Calculated properties

The reaction [C6H6N]* + HfCl4 → Cl* + [C6H6N]HfCl3 at a full inhibitor layer of aniline (bound by aniline + OH* → C6H6N* + H2O; 4.2 per nm²) on amorphous HfO2 with 6.7×10¹⁴ OH/cm² (supercell area 1.19 nm², p_gas = 10 Pa) was studied in transition-state theory on HSE06-D3(BJ)//r2SCAN+rVV10 (remark: not checked against measurements; from a constrained structure, not a true saddle; one patch of a glass that a learned potential made; with estimated vibrations), where its log10(k/s⁻¹) from the adsorbed state at 250 °C equals 0.9.

F migration toward the Al/Rh-terminated (110) face of RhAl from just beneath it (1.3 F atoms/nm², from its most stable site 2.15 to 4.3 Å deep to that on the surface) was studied in RPBE on rescaled rev-vdW-DF2 geometries (remark: not checked against measurements), where its effective barrier for the overall process, ZPE not included equals 0.32 eV.

dissociative electron ionisation of isolated Pt(PF3) (products: Pt, PF3⁺, 2 e⁻) was studied in r2SCAN-D4//ωB97X-D3(BJ) (remark: not checked against measurements; includes a large, rough spin-orbit shift; a ground state's spin is unsure), where its thermochemical threshold at 0 K equals 14.25 eV.

The reaction Hf(OtBu)4 → C16H35HfO4* + H* (by C-H scission; Hf(OtBu)4 = tetrakis(tert-butoxo)hafnium) at a full inhibitor layer of bis(dimethylamino)dimethylsilane (bound by SiMe2(NMe2)2 → SiC6H17N2* + ½ H2; 1.9 per nm²), less one molecule per cell, on Ru (0001), bare (in-plane cell area 1.57 nm²) was studied in r2SCAN+rVV10, where its reacting C···H separation at the transition state equals 1.56 Å, its reacting H···Ru separation at the transition state equals 1.68 Å and its reacting C···Ru separation at the transition state equals 2.29 Å.

the gas-phase dissociation (CF3)2C=CH2⁺ → CF3C(CF2)CH2⁺ + F (parent molecule: hexafluoroisobutene) was studied in ωB97M-V//ωB97X-D3(BJ) (remark: not checked against measurements), where its dissociation energy (T = 0 K) equals 1.62 eV.

Within rev-vdW-DF2, a vacancy of S beside a vacancy of S across the layer in free-standing monolayer 2H-MoS2 (remark: not checked against measurements) is found to have a formation enthalpy of the neutral defect relative to α-S of 5.58 eV, an energy of formation when neutral, molybdenum-rich environment of 2.91 eV and an energy of formation when neutral, sulfur-rich environment of 5.58 eV.

Within scalar-relativistic r2SCAN, a neutral B atom interacting with a neutral Zr atom in vacuum (lowest electronic state found, positive when Zr carries the partial positive charge) is found to have a μ(R = 0.125 Å) of 0.57 D, a μ(R = 0.15 Å) of 0.50 D, a μ(R = 0.2 Å) of 0.49 D, a μ(R = 0.25 Å) of 0.60 D, a μ(R = 0.3 Å) of 0.28 D and a μ(R = 0.35 Å) of -0.03 D.

Within HSE06, defect complex of an oxygen vacancy and an added nitrogen atom near the a-SiO2/a-InGaZnO4 heterointerface (z = 1.2 Å into amorphous InGaZnO4, with z = 0 at interface 2) (remark: one site in one model; a metastable level; includes a wider rearrangement of the stack; this method missed its lab check) is found to have a Fermi level above the amorphous InGaZnO4 VBM at which charge states +2 and +1 have equal formation energy of 1.50 eV and a Fermi level above the amorphous InGaZnO4 VBM at which charge states +1 and 0 have equal formation energy of 1.05 eV.

An O atom (in C10H12HfLaO3; bonded to Hf and La; accepting an H bond from O) of the adsorbed product of the step Hf-O-H* + LaCp3 → Hf-O-La(C5H5)2* + CpH (earlier: HfCl4 binds at O-H and loses Cl as HCl, then H2O replaces the grafted group's Cl with OH, releasing HCl (three times)) on α-cristobalite SiO2 (101) with silanol number α_OH = 4.9 nm⁻² (single silanols) (surface coverage 0.61 nm⁻²) was studied in r2SCAN on r2SCAN+rVV10 geometries (remark: the product may have lower forms), where its ground-state Bader charge of O equals -1.28 e, its final-state Bader charge of O, including the core-hole charge equals -0.77 e and its extra electrons in the adsorbate's Bader volumes with the core hole relative to the ground state (overestimate of charge transfer) equals 0.18.

Within transition-state theory on ωB97M-V//r2SCAN+rVV10, the reaction SiCl2(g) + H* → SiHCl2* (insertion in a surface bond) at a surface Si atom on H-covered Si(001)-2×1, with one C atom just under the site (2.36 nm² cell) (remark: not checked against measurements) is found to have a log10 of the gas-surface reaction rate in s⁻¹ per free site at a reactant gas pressure of 1 Torr and 400 °C of -0.2, a log10 of the gas-surface reaction rate in s⁻¹ per free site at a reactant gas pressure of 1 Torr and 600 °C of 0.1, a log10 of the gas-surface reaction rate in s⁻¹ per free site at a reactant gas pressure of 1 Torr and 800 °C of 0.4, a log10 of the gas-surface reaction rate in s⁻¹ per free site at a reactant gas pressure of 1 Torr and 1000 °C of 0.7, a log10 k (s⁻¹) for barrier crossing from the adsorbed state, 400 °C of 8.0 and a log10 k (s⁻¹) for barrier crossing from the adsorbed state, 600 °C of 9.0.

Within transition-state theory on ωB97M-V//r2SCAN+rVV10, the reaction N-Hf(C5H5)(NMe2)2* + NH3 + NH3 → N-Hf(C5H5)(NH2)(NMe2)* + HNMe2 + NH3 (co-reactant's ligand exchange; following N-H* + HfCp(NMe2)3 → N-Hf(C5H5)(NMe2)2* + HNMe2; the grafted Hf is bonded to one NH of the surface) on NH2/NH-terminated β-Si3N4(0001) (6.0 NH2 nm⁻², 6.0 NH nm⁻²) (in-plane supercell area 1.50 nm²) (remark: r2SCAN+rVV10 missed its lab check on barriers) is found to have a log10 k (s⁻¹) for barrier crossing from the adsorbed state, 100 °C of -1.8, a log10 k (s⁻¹) for barrier crossing from the adsorbed state, 200 °C of 0.8, a log10 k (s⁻¹) for barrier crossing from the adsorbed state, 300 °C of 2.5 and a log10 k (s⁻¹) for barrier crossing from the adsorbed state, 400 °C of 3.6.

the gas-phase ligand exchange SiH3N(CH3)2 + Al(CH3)3 → SiH2(CH3)(N(CH3)2) + AlH(CH3)2 was studied in ωB97M-V//ωB97X-D3(BJ) (remark: not checked against measurements), where its enthalpy barrier at 298 K with respect to the free reactants on the singlet potential energy surface equals 52.6 kJ/mol.